{"compound": "Rh3SnB", "space_group": "Pm-3m", "system": "(100) surface", "method": "r²SCAN", "vacuum work function [eV]": 4.2}
{"compound": "β-TiCu4", "system": "spin polarization neglected", "method": "r²SCAN", "theoretical band-gap energy [eV]": 0.0}
{"compound": "Ca12Ti11Ge(BO3)24", "space_group": "P-1, No. 2", "method": "r²SCAN", "magnetic moment [μ_B/atom]": 0.0}
{"compound": "NaAcS2", "space_group": "I41/amd", "method": "r²SCAN", "magnetic moment [μ_B/atom]": 0.0}
{"compound": "MgPdSi", "space_group": "P63/mmc, No. 194", "system": "(10-12) surface plane", "method": "r²SCAN", "vacuum work function [eV]": 4.0}
{"compound": "TbTiP", "space_group": "P4/nmm, No. 129", "method": "a learned potential, on slabs that it relaxed and DFT didn't", "area-weighted surface energy of the Wulff shape (MLIP-relaxed slabs, no DFT relaxation) [J m-2]": 1.62, "fractional contribution of the dominant facet family to the Wulff surface area, using MLFF-relaxed rather than DFT-relaxed slabs [%]": 30, "flatness of the equilibrium crystal shape from slabs relaxed with a machine-learning potential rather than DFT": 1.47, "elongation of the equilibrium crystal shape from slabs relaxed with a machine-learned potential rather than DFT": 1, "ECS sphericity from MLFF-relaxed slabs without DFT relaxation": 0.93}
{"compound": "CuHg2BSe4", "space_group": "I-42m, No. 121", "method": "r²SCAN", "theoretical direct gap Eg^dir [eV]": 0.18}
{"compound": "BiO2", "space_group": "C2/c, No. 15", "method": "r²SCAN+rVV10", "K0 [GPa]": 93}
{"compound": "Pb3(AsO4)2", "space_group": "R-3m, No. 166", "method": "r²SCAN", "magnetic moment [μ_B/atom]": 0.0}
{"compound": "HoTcAl", "space_group": "Imma", "method": "r²SCAN", "modulus of elasticity in shear [GPa]": 59, "Young's modulus (Y) [GPa]": 153}
{"compound": "CdInPS", "space_group": "R3m, No. 160", "system": "(11-20) surface plane", "method": "r²SCAN+rVV10", "ionization potential [eV]": 5.8}
{"compound": "LiMnI4", "space_group": "P21/c, No. 14", "method": "r²SCAN+rVV10", "modulus of elasticity in shear [GPa]": 10, "Young's modulus (Y) [GPa]": 26}
{"compound": "HgIn4Te2Se", "space_group": "P2/m, No. 10", "method": "r²SCAN+rVV10", "mean atomic volume [A^3/atom]": 28}
{"compound": "Ca5Sb2Te2", "space_group": "Cmce, No. 64", "method": "r²SCAN", "modulus of elasticity in shear [GPa]": 23, "Young's modulus (Y) [GPa]": 58}
{"compound": "SrMnSbF", "space_group": "P4/nmm, No. 129", "method": "r²SCAN+rVV10", "modulus of elasticity in shear [GPa]": 30, "Young's modulus (Y) [GPa]": 76}
{"compound": "K2NiF4-type Ca2SiO4", "system": "(001) surface plane", "method": "r²SCAN", "ionization potential [eV]": 4.1}
{"compound": "HgCd4O5", "space_group": "I4/m, No. 87", "method": "r²SCAN", "K0 [GPa]": 146}
{"compound": "PbTiO4", "space_group": "P4/n", "method": "r²SCAN+rVV10", "magnetic moment [μ_B/atom]": 0.0}
{"compound": "Cu3ZnMn2Ge2Se8", "space_group": "P-4", "method": "r²SCAN", "maximum on-site magnetic moment [μB]": 4.17, "saturation magnetic polarisation Js [T]": 0.29, "absolute DOS spin polarization at EF [%]": 85, "ferromagnetic stabilization energy relative to the lowest competing magnetic order [meV per magnetic atom]": 16}
{"compound": "La3Ga4", "space_group": "R-3, No. 148", "system": "(14-50) surface plane", "method": "r²SCAN", "vacuum work function [eV]": 3.2}
{"compound": "Sc6TeSe3", "space_group": "P21/m, No. 11", "method": "r²SCAN+rVV10", "mean atomic volume [A^3/atom]": 22}
{"compound": "Hg2CdTeSe2", "space_group": "Cmc21, No. 36", "method": "the study of doping limits (r²SCAN+rVV10, against HSE06's band edges)", "n-type dopability limit below the conduction-band minimum (CBM) [eV]": -0.60, "VBM-referenced Fermi energy at the hole-doping limit [eV]": -0.05}
{"compound": "spinel HgCr2S4", "method": "r²SCAN", "ΔEf [eV/atom]": -0.9}
{"compound": "Zr5Sn3O", "space_group": "P63/mcm, No. 193", "system": "(0001) surface plane", "method": "the study of adsorption in BEEF-vdW (on RPBE's structures)", "BEEF-vdW ensemble spread of the H* binding energy [eV]": 0.07}